{"formula": "orthorhombic Pd2Ta", "sg": "Immm, no. 71", "xc": "r²SCAN+rVV10", "bulk modulus [GPa]": 233}
{"formula": "tetragonal TiZnCs2O4", "sg": "I-4, no. 82", "xc": "r²SCAN", "bulk modulus [GPa]": 58}
{"formula": "orthorhombic Gd2SbO2", "sg": "Cmce, no. 64", "xc": "r²SCAN", "bulk modulus [GPa]": 63}
{"formula": "WSi2", "sg": "C222", "xc": "GGA-PBEsol", "bulk modulus [GPa]": 233, "observed": "WSi2 (I4/mmm): bulk modulus 222 GPa"}
{"formula": "hexagonal Ti3Se4", "sg": "P63/m, no. 176", "xc": "r²SCAN", "bulk modulus [GPa]": 56}
{"formula": "monoclinic Zn2CuSb2O8", "sg": "C2/m, no. 12", "xc": "r²SCAN", "bulk modulus [GPa]": 129}
{"formula": "tetragonal InCu3S4", "sg": "I-42m, no. 121", "xc": "r²SCAN", "bulk modulus [GPa]": 82}
{"formula": "V8C7", "sg": "Fm-3m", "xc": "r²SCAN", "bulk modulus [GPa]": 282}
{"formula": "rhombohedral BiYSe2", "sg": "R-3m, no. 166", "xc": "r²SCAN+rVV10", "bulk modulus [GPa]": 50}
{"formula": "monoclinic TiSc3N3", "sg": "Cm, no. 8", "xc": "GGA-PBEsol", "bulk modulus [GPa]": 173}
{"formula": "monoclinic Ga4Ge3SiO8N4", "sg": "P2, no. 3", "xc": "r²SCAN", "bulk modulus [GPa]": 206}
{"formula": "monoclinic ZnHgCuAgBr6", "sg": "C2, no. 5", "xc": "r²SCAN+rVV10", "bulk modulus [GPa]": 22}